Simulation summary

Formula; Space group; System; Functional; Remark; Result
bare Si(111), with adatoms and rest atoms (2×2); -; C atom (bonded to H and 2 C, and to Si of the surface) of intact adsorbed pyridine, coverage 0.65 per nm²; HSE06 ΔSCF on r2SCAN+rVV10 geometries; "not checked against measurements; the real surface's full reconstruction is left out"; core-level C 1s binding-energy shift (relative to C bonded to H and 2 C in gaseous pyridine, 1.39 and 1.39 Å from its heavy neighbours) -1.96 eV
bare Pt(111); -; C atom (bonded to 3 H and C) of intact adsorbed EtSH, coverage 0.94 per nm²; RPBE ΔSCF on r2SCAN+rVV10 geometries; not checked against measurements; core-level C 1s binding-energy shift (relative to C bonded to 3 H and C in gaseous EtSH, after adding the adsorbate-free surface's work function) -0.90 eV
OH-terminated anatase TiO2(001) (4.7 terminal OH nm⁻²); -; "C atom (bonded to 3 H and C; C-C 1.48 Å) of intact adsorbed acetylacetone (enol), coverage 0.78 per nm²"; r2SCAN ΔSCF on r2SCAN+rVV10 geometries; "not checked against measurements; the real surface's full reconstruction is left out"; "C 1s core-level shift with respect to C bound to 3 H and one C in gas-phase acetylacetone, 1.49 Å from its non-hydrogen neighbour -0.03 eV; initial-state part of the C 1s shift (relative to C bonded to 3 H and C in gaseous Hacac, 1.49 Å from its heavy neighbour) 0.97 eV; final-state (screening) part of the C 1s shift (relative to C bonded to 3 H and C in gaseous Hacac, 1.49 Å from its heavy neighbour) -1.00 eV"
4H-SiC; P63mc; Be on Si's site next to Mg on Si's site, 4H polytype, charge -2, on the Si site with 4 C at 1.88 to 1.89 Å, atom: C with 1 Be at 1.77 Å, 2 Si at 1.84 to 1.85 Å and 1 Mg at 2.18 Å, 1.8 Å from the defect; PBEsol ΔSCF on r2SCAN geometries; "such values missed their lab check; the ground state's spin is unsure; less sure, as charge may have moved towards the hole"; "C 1s core-level shift relative to the same site in the perfect crystal -1.62 eV; ΔEB(C 1s) relative to the perfect-crystal C site average -1.65 eV"
hydroxylated α-quartz SiO2(10-10) with 7.6 vicinal silanol groups per nm²; -; "C atom (bonded to 3 H and Al; C-Al 1.97 Å) of intact adsorbed AlMe3, coverage 0.76 per nm²"; PBEsol ΔSCF on r2SCAN+rVV10 geometries; not checked against measurements; ΔEB(C 1s) relative to gaseous Me3Al (reference C bound to 3 H and Al) -1.15 eV
hydroxylated (001) face of monoclinic-phase HfO2 bearing 7.6 bridging OH groups per square nanometer; -; "C atom (in C8H25HfN4; bonded to 3 H and N; C-N 1.45 Å; one of 6 alike) of reacted Hf(NMe2)4 (turned into C8H25HfN4 (with H from the slab, on Hf and O)), coverage 0.95 per nm²"; r2SCAN ΔSCF on r2SCAN+rVV10 geometries; "not checked against measurements; other products may be lower"; "core-level C 1s binding-energy shift relative to C bonded to 3 H and N in gaseous Hf(NMe2)4, a mean over 8 such atoms 0.12 eV; initial-state part of the C 1s shift relative to C bonded to 3 H and N in gaseous Hf(NMe2)4, a mean over 8 such atoms 1.03 eV; final-state relaxation contribution to the C 1s BE shift with respect to C bonded to 3 H and N in the gas-phase tetrakis(dimethylamido)hafnium molecule, averaged over 8 such atoms -0.91 eV"
β-Si3N4(0001) with 6.0 NH2 and 6.0 NH per nm²; -; "C atom (in a molecule with no bond to the surface; bonded to 2 H and 2 C) of intact adsorbed EtCOOH, coverage 0.67 per nm²"; HSE06 ΔSCF on r2SCAN+rVV10 geometries; not checked against measurements; core-level C 1s binding-energy shift (relative to C bonded to 2 H and 2 C in gaseous EtCOOH) -1.85 eV
bare (10-10) face of AlN; -; "C atom (in C2H5Zn; bonded to 2 H, C and Zn) of the adsorbed product of the step ZnEt2 → ZnEt* + Et*, coverage 1.08 per nm²"; PBEsol ΔSCF on r2SCAN+rVV10 geometries; "not checked against measurements; the product may have lower forms"; core-level binding-energy shift of C 1s with respect to C bonded to 2 H, C and Zn in ZnEt2 vapor -0.28 eV
hydroxylated (-111) face of monoclinic-phase ZrO2 bearing 4.5 bridging OH groups per square nanometer; -; C atom (bonded to 2 C and F, and to Zr of the surface) of intact adsorbed hexafluorobutadiene, coverage 0.75 per nm²; PBEsol ΔSCF on r2SCAN+rVV10 geometries; not checked against measurements; C 1s ΔBE relative to C bonded to 2 C and F in the isolated gas-phase C4F6 molecule -3.53 eV
clean NiSi(010) surface (indexed in Pnma with b as the shortest axis); -; "C atom (bonded to H and 2 C; one of 4 alike) of intact adsorbed benzotriazole, coverage 0.89 per nm²"; r2SCAN ΔSCF on r2SCAN+rVV10 geometries; "not checked against measurements; the thin slab distorts; the surface is metastable, as it has a lower form"; "core-level C 1s binding-energy shift (relative to C bonded to H and 2 C in gaseous benzotriazole, a mean over 4 such atoms, after adding the adsorbate-free surface's work function) -1.38 eV; initial-state part of the C 1s shift (relative to C bonded to H and 2 C in gaseous benzotriazole, a mean over 4 such atoms, after adding the adsorbate-free surface's work function) 0.51 eV; final-state (screening) part of the C 1s shift (relative to C bonded to H and 2 C in gaseous benzotriazole, a mean over 4 such atoms, after adding the adsorbate-free surface's work function) -1.89 eV"
hydroxylated (0001) surface of α-Al2O3 with a bridging OH density of 15.3 nm⁻²; -; "C atom (in a molecule with no bond to the surface; bonded to 3 H and C; one of 2 alike) of intact adsorbed Hf(MeCp)2Me(OMe), coverage 0.73 per nm²"; HSE06 ΔSCF on r2SCAN+rVV10 geometries; not checked against measurements; core-level C 1s binding-energy shift (relative to C bonded to 3 H and C in gaseous Hf(MeCp)2Me(OMe)) -1.00 eV
clean, distorted cubic TaN(100) surface; -; "C atom (bonded to N and 3 C; one of 2 alike) of intact adsorbed SiH2(NHtBu)2, coverage 0.65 per nm²"; RPBE ΔSCF on r2SCAN+rVV10 geometries; "not checked against measurements; the thin slab distorts; the surface is metastable, as it has a lower form; the slab is probably too thin, so it may be 0.4 eV off; the hole is probably overscreened in this small cell"; core-level C 1s binding-energy shift (relative to C bonded to N and 3 C in gaseous SiH2(NHtBu)2, after adding the adsorbate-free surface's work function) -0.60 eV
adsorbate-free Ir (111) facet; -; "C atom (in C3NiO3; bonded to O and Ni) of the adsorbed product of the step Ni(CO)4 → Ni(CO)3* + CO*, coverage 0.98 per nm²"; RPBE ΔSCF on r2SCAN+rVV10 geometries; "not checked against measurements; the product may have lower forms"; C 1s CLS with the bare substrate's work function added, vs. gaseous Ni(CO)4 (C site bonded to O and Ni) -2.66 eV
(0001) face of wurtzite-structure ZnO after hydroxylation, carrying 5.6 OH bridges per nm²; -; "C atom (in C4H10Al; bonded to 2 H, C and Al; C-C 1.54 Å, C-Al 2.07 Å) of reacted AlEt3 (split into C4H10Al (on O) and C2H5 (on Zn)), coverage 0.92 per nm²"; PBEsol ΔSCF on r2SCAN+rVV10 geometries; "not checked against measurements; the slab has an unscreened polarization field; other products may be lower"; C 1s CLS (ref. C bonded to 2 H, C and Al in AlEt3 gas) -2.22 eV
adsorbate-free W (110) facet; -; C atom (bonded to 2 H, N and C, and to W of the surface) of intact adsorbed Hf(NEtMe)4, coverage 0.67 per nm²; RPBE ΔSCF on r2SCAN+rVV10 geometries; not checked against measurements; core-level C 1s binding-energy shift (relative to C bonded to 2 H, N and C in gaseous Hf(NEtMe)4, after adding the adsorbate-free surface's work function) -0.50 eV
SiO2 on the polar faces of 4H-SiC; -; "C atom (bonded to 1 N at 1.47 Å and 3 Si at 1.87 to 1.90 Å; bonded to the added N; 0.7 Å into the 4H-SiC from the interface at the C face (000-1) of 4H-SiC) at a C dangling bond (backed by three Si) with added NH2 (charge 0; 0.6 Å into the amorphous SiO2 from the interface at the C face (000-1) of 4H-SiC) in a stack"; PBEsol ΔSCF on HSE06 geometries; "atoms' shifts narrowly missed their lab check; one small model of the interface"; "C 1s binding energy shift with respect to the average in the interior of defect-free 4H-SiC 0.95 eV; C 1s core-level shift in the initial-state approximation, relative to the average for atoms inside the 4H-SiC in the absence of the defect 0.66 eV; final-state term of ΔBE(C 1s) vs. avg. BE inside defect-free 4H-SiC 0.29 eV"